First-principles data

La<sub>2</sub>YAlO<sub>6</sub> in R-3, no. 148; DFT-PBEsol; low-frequency dielectric constant 30